DFT results

[PBEsol] wolfram (W) [Im-3m], Ni_W at the 1/2⟨111⟩ edge dislocation, Burgers vector 1/2⟨111⟩, line along ⟨112⟩, glide plane (110), one defect per 7.7 Å of line: nearest-neighbor distance of Ni at the dislocation core = 2.43 Å, Löwdin charge on Ni at the dislocation core = 0.46 e, distance of the lowest-energy site from the dislocation core centre = 1.0 Å, excess Voronoi volume of the lowest-energy site, evaluated in the undecorated dislocation core = -2.8 %